First-principles data

Crystal & Symmetry & Case & Functional & Result \\
\hline
2H-BaMnO3 & P63/mmc & transition: Néel & r2SCAN+U fit to orders & mean-field Néel temperature by the fit to orders 442 K; Curie-Weiss temperature by the fit to orders -440 K \\
CsLaF₄ & P4mm & - & r2SCAN+rVV10 & density 5.33 g/cm³; energy above competing phases 95 meV/atom; cohesive energy 5.37 eV/atom \\
NiZr₄S₈ & P3m1 & - & r2SCAN & formation energy -1.66 eV/atom \\
LuAuIn & F-43m & - & r2SCAN & density 11.03 g/cm³; energy above competing phases 73 meV/atom; cohesive energy 4.11 eV/atom; states at Fermi level 0.98 per eV per atom \\
lithium magnesium nitride (LiMgN) & P4/nmm & - & r2SCAN+rVV10 & volume 10.9 Å³/atom \\
SrBiCuTe₃ & Cmcm & - & r2SCAN+rVV10 & magnetic moment 0.00 μB/atom \\
CuMg3Ni2O6 & C2/m & - & r2SCAN+U & formation energy -2.03 eV/atom \\
NaLiBa₂F₆ & R3̄ & - & r2SCAN & volume 13.8 Å³/atom \\
SnSiO₄ & I4₁/amd & - & r2SCAN & shear modulus 98 GPa; Young's modulus 256 GPa \\
LiMn₆Bi₆ & P6̄2m & - & PBE & volume 22.2 Å³/atom \\
Sc₂MgH₆ & P3̄m1 & - & r2SCAN & magnetic moment 0.00 μB/atom \\
AgNiMn₃O₈ & R3̄m & - & r2SCAN+U & formation energy -1.47 eV/atom \\